DFT results

Neutral antisite Zn on the Ti sublattice in Al3ZnTi2 in P63/mmc (36-atom cell, from the pure elements) was studied in MACE-MPA-0 (machine-learned potential), where its formation energy E_f equals 1.4 eV.
Within BEEF-vdW, a neutral vacancy on the Zn sublattice in ZnPd2Pt9 in P4/mmm (48-atom cell, from the pure elements) (remark: doubtful: it includes the strain energy of another functional's geometry) is found to have a formation energy E_f of 1.8 eV.
Within MS-PBEl, a neutral In-on-Se antisite (3-fold site) in YInSe2 in R3m (28-atom cell, from the pure elements) (remark: doubtful: it includes the strain energy of another functional's geometry) is found to have a formation energy E_f of 3.6 eV.
Within MACE-MPA-0 (machine-learned potential), a neutral Rh-on-Al antisite (site 1 of 2) in RhNiAl2 in P4/mmm (24-atom cell, from the pure elements) is found to have a formation energy E_f of 1.8 eV.
Within MACE-MPA-0+D3(BJ) (machine-learned potential), neutral antisite Bi on the Al sublattice (site 2 of 2) in Al2BiLaO6 in R3 (40-atom cell, from the pure elements) is found to have a formation energy E_f of 8.3 eV.
Within r2SCAN meta-GGA, a neutral vacancy on the O sublattice (4-fold site) in double perovskite NbEuBa2O6 in I4/m (30-atom cell, from the pure elements) (remark: doubtful: the run may have ended in a false, metastable or unconverged electronic or spin state) is found to have a formation energy E_f of 3.8 eV.
Neutral antisite Sc on the Al sublattice in Al2FeSc in P4/mmm (32-atom cell, from the pure elements) was studied in r2SCAN meta-GGA (remark: doubtful: it relaxed to a cell whose proportions differ from the given one's by over 8%), where its formation energy E_f equals 0.9 eV.
Neutral antisite Ti on the Mo sublattice in Mn4MoTi in F-43m (24-atom cell, from the pure elements) was studied in SOGGA, where its formation energy E_f equals -0.6 eV.
Within rev-vdW-DF2, a neutral vacancy on the S sublattice (site 1 of 3) in Ge8S3Se4Te in Cm (48-atom cell, from the pure elements) (remark: doubtful: it includes the strain energy of another functional's geometry) is found to have a formation energy E_f of 2.3 eV.
Within PET-OMat-S (machine-learned potential), a neutral Fe vacancy in marcasite FeS2 in Pnnm (24-atom cell, Fe-rich) is found to have a formation energy E_f of 2.4 eV.
A neutral vacancy on the Mo sublattice in CrMoWC3 in P3m1 (24-atom cell, from the pure elements) was studied in HSE06 hybrid DFT (remark: doubtful: it includes the strain energy of another functional's geometry), where its formation energy E_f equals 6.5 eV.
Within r2SCAN meta-GGA, neutral antisite Se on the S sublattice (site 2 of 4) in Zn3MgS2Se2 in P3m1 (64-atom cell, from the pure elements) is found to have a formation energy E_f of 0.2 eV.